First-principles data

Q: What does transition-state theory on optB88-vdW//r2SCAN+rVV10 give for the reaction Ru(tmm)(CO)3 → Ru(tmm)(CO)2* + CO (Ru(tmm)(CO)3 = tricarbonyl(trimethylenemethane)ruthenium) at a full inhibitor layer of dichlorodimethylsilane (bound by SiMe2Cl2 + H* → SiC2H6Cl* + HCl; 2.6 per nm²), less one molecule per cell, on amorphous Si3N4 with 4.3 NH2 and 4.3 NH per nm² (1.16 nm² cell, gas at 10 Pa) (remark: not checked against measurements; an unconfirmed saddle; its edge-sharing tetrahedra may be unusually reactive; one patch of a glass that a learned potential made; the slab has a lower form; with estimated vibrations)?
A: The Arrhenius activation energy of the surface reaction starting from the adsorbed state at 250 °C is 1.78 eV, the log10 of the surface reaction rate constant relative to the adsorbed state, k in s⁻¹, T = 250 °C is -3.7, the log10 of the rate constant of the reverse reaction in s⁻¹ at 250 °C is 8.7 and the log10 γ (γ = reaction probability per collision) at 250 °C is -14.7.

Task: estimate the transition-state theory on r2SCAN+rVV10 result for the reaction SiH2I2 → SiH2I* + I* at a full inhibitor layer of aniline (bound by aniline → C6H6N* + ½ H2; 4.5 per nm²) on bare TiN(100) (1.78 nm² cell, gas at 10 Pa) (remark: not checked against measurements; from a constrained structure, not a true saddle; the top may be a constrained point on the way into the layer; with estimated vibrations).
Answer: Arrhenius activation energy of the surface reaction starting from the adsorbed state at 400 °C 1.19 eV, lg(A/s⁻¹) for the forward reaction of the adsorbed reactant, T = 400 °C 13.4, log10 of the surface reaction rate constant relative to the adsorbed state, k in s⁻¹, T = 400 °C 4.5, log10 of the rate constant of the reverse reaction in s⁻¹ at 400 °C 9.9 and log10 of the forward rate per site in s⁻¹ at 400 °C, ignoring the reverse reaction -6.7